Calculated properties

When a Ga atom (bonded to 4 O; 3.71 Å from the defect) at an O vacancy holding one H (charge +1; as H on metal; the missing O was bonded to 1 In and 2 Zn; nearest metals Zn at 1.8 Å, In at 2.2 Å, Zn at 2.9 Å, Ga at 3.1 Å and Ga at 3.2 Å) in underdense amorphous InGaZnO4 of density 5.24 g/cm³ is calculated with r²SCAN (remark: such values missed their lab check; a learned potential made the glass), the C_Q(⁷¹Ga) is 18.4 MHz and the electric field gradient asymmetry parameter is 0.51.